First-principles data

Calculations on RuO2 (Pnnm) (cell parameters taken from RuN2) with DFT-r2SCAN yield an average nearest-neighbor distance of 1.896 Å and an average first-shell bond length around the O site of 1.896 Å. Calculations on rhombohedral ZnIn2S4 ((0001) plane strained biaxially by +1.5%, remaining dimensions unchanged) with HSE06+D3 yield an average nearest-neighbor distance of 2.446 Å, a shortest Zn–neighbor distance in the first coordination shell of 2.319 Å and a longest Zn–X distance (X = first-shell neighbor) of 2.649 Å. With DFT-r2SCAN, we obtain for Ti3Zn2Si (P4/mmm) (cell parameters taken from Ti3Zn2Ga) an average nearest-neighbor distance of 2.735 Å and a Si-site bond length averaged over the 12 nearest neighbours of 2.725 Å. Calculations on LaY3Sb2Se2 (Pm) (-1.5% biaxial strain in the (100) plane, other dimensions held) with DFT-r2SCAN yield an average nearest-neighbor distance of 2.957 Å, a shortest Sb–neighbor distance in the first coordination shell of 3.003 Å and a longest Sb–X distance (X = first-shell neighbor) of 3.120 Å.